First-principles data

1. Ti3InB4 (space group Pmmm), lattice fixed to that of Sc3InB4: DFT-PBEsol density of electronic states g(E) within roughly 0.2 eV on either side of the Fermi level 0.426 states/eV per atom
2. CsKMg2SbAs (space group Imm2): DFT-r2SCAN hole effective mass (harmonic mean over directions) 0.592 m₀, highest Γ-point phonon frequency of the simulation cell 298.4 cm-1, E_mix (ref. CsKMg2Sb2 and CsKMg2As2, both P4mm) 9.356 meV per atom
3. BaGaAlSe4 (space group P4/nbm): optPBE-vdW (remark: without LO-TO splitting) highest phonon wavenumber at q = 0 (without LO–TO splitting) 375 cm-1
4. YInSc2Al2N6 (space group Cm), +4.5% shear deformation between [001] and [010]: DFT-r2SCAN calculated Eg^dir 1.936 eV
5. CsGaSe2 (space group C2/c), external pressure of 1.5 GPa: DFT-HSE06 calculated Eg^dir 3.755 eV
6. Ta2NbSi2 (space group P4/mbm): MS-PBEl ΔEf -0.52 eV/atom
7. Sr2CdO3 (space group I4/mmm), external pressure of 4 GPa: DFT-r2SCAN calculated energy band gap 2.14 eV
8. Ga2O3 (space group R3m): DFT (LDA) energy per atom referenced to the C2/m structure 71.10 meV per atom
9. Sr2GeSiN4 (space group I-4): PET-OMAD-S+D3(BJ) (machine-learned potential) elastic stiffness coefficient c44 73.25 GPa, Poisson's ratio (Hill) 0.291, polycrystalline P-wave velocity 6.380 km/s, transverse acoustic velocity vT in polycrystalline form 3.466 km/s, Debye temperature derived from elastic moduli 487.0 K
10. BaPb2S3 (space group P-3m1): DFT-PBEsol G_Hill 28.85 GPa, E_Hill 73.69 GPa, elastic stiffness coefficient c11 90.64 GPa, elastic stiffness coefficient c12 29.80 GPa, elastic stiffness coefficient c13 43.87 GPa
11. Sn3STe3Se2 (space group P1): DFT (LDA) average volume per atom 26.7 A^3/atom
12. Sr2O5I (space group C2): SevenNet-0 (machine-learned potential) ΔEf -1.80 eV/atom